* InAgCl3Br [P1, triclinic]: DFT-LDA m_e* 0.38 m_e
* cadmium tin oxide (CdSn3O4) [Pmm2, orthorhombic]: DFT-LDA mean atomic volume 16.3 Å³ per atom